Relaxed structures from a DFT study of these cases:
- cleavage on the (0001) plane of Hf (P63/mmc)
- the (0001) surface of Hf (P63/mmc); cut between atomic planes 2.52 Å apart

They can include metastable forms, forms that only their symmetry keeps from distorting, and reference structures, such as a clean host or a free molecule. Many lattices were held, and may come from another functional. Learned potentials proposed many of the starting structures, and made any amorphous part.

A slab (8 Hf atoms), relaxed in r2SCAN with the first 2 atoms held:
8
Lattice="3.1941 0 0 1.597 2.7662 0 0 0 30.1" pbc="T T F"
Hf 1.597 0.923 13.805
Hf 3.194 1.845 16.323
Hf 3.186 1.849 6.359
Hf 1.589 0.927 8.719
Hf 3.194 1.846 11.318
Hf 1.597 0.923 18.81
Hf 3.186 1.842 21.409
Hf 1.589 0.92 23.77

A slab (8 Hf atoms, net moment 1.6 μB), relaxed in r2SCAN with the first 2 atoms held:
8
Lattice="3.1941 0 0 1.597 2.7662 0 0 0 30.1" pbc="T T F"
Hf 1.595 0.923 13.805
Hf 3.192 1.845 16.323
Hf 3.192 1.845 6.333
Hf 1.595 0.923 8.712
Hf 3.192 1.845 11.315
Hf 1.595 0.923 18.814
Hf 3.192 1.845 21.417
Hf 1.595 0.923 23.796
